## triiron aluminide (Fe3Al) [P6_3/mmc]
r²SCAN + spin-orbit coupling results
orbital moments (spins along c, Fe): 0.052 μB
orbital moments (spins along a, Fe): 0.055 μB

## FeNi6Cu [P4/mmm]
r²SCAN + spin-orbit coupling results
orbital moments (spins along c, Fe): 0.054 μB
orbital moments (spins along a, Fe): 0.050 μB

## LaMg2PtGa [I4mm]
r2SCAN results
field gradient Vzz (Pt): -23.3 ×10²¹ V/m²
field gradient's asymmetry (Pt): 0.00

## La6CuAs2 [P-62m]
r²SCAN+rVV10 results
quadrupole coupling size (As): 11.9 MHz
highest NQR line (As): 5.97 MHz

## MgCdSe2 [Cm]
r²SCAN+rVV10 and r²SCAN results
hole polaron mass: 1.0 m_e

## Sc6NiRu [I4/mmm]
r2SCAN results
electrons outside the atoms per formula unit: 0.21

## CaCuP4O12 [C2/c], at 300 K
r2SCAN results
four phonon percent of heat carrying phonons scattering: 8
tunnelling percent of conductivity: 24

## CaCu2O4 [I4_1/a], holes
HSE06 + spin-orbit coupling results
remark: The holes are so heavy that they may hop rather than move in bands, which the calculation assumes
Seebeck coefficient at 900 K (doping 1e+18 per cm³): 890 μV/K
Seebeck coefficient at 900 K (doping 1e+19 per cm³): 691 μV/K
Seebeck coefficient at 900 K (doping 1e+20 per cm³): 493 μV/K
Seebeck coefficient at 900 K (doping 1e+21 per cm³): 294 μV/K